DFT results

| formula | symmetry | theory | volume per atom [Å³/atom] |
|---|---|---|---|
| MgCd2ZnTe2S2 | #1 | PET-OMat-S (machine-learned potential) | 28.5 |